{"formula": "a free-standing (111) film of 3 cation layers cut from polar orthorhombic (Pca21) ZrO2", "case": "polar axis c, with 4 × (O replaced by 2 F) on each face per 46 Å² cell", "xc": "r2SCAN+rVV10", "remark": "not checked against measurements; includes the effect of the field from its faces' net charge; it may have no barrier to the lower form; only metastable", "excess stress per surface in the direction of the 7.17 Å cell edge (positive values tensile) [N/m]": -0.62, "surface excess stress per side of the slab, at right angles to the 7.17 Å cell axis (negative if compressive) [N/m]": -0.23, "unsigned excess shear stress τ per film face along the cell's 7.17 Å side [N/m]": 0.12}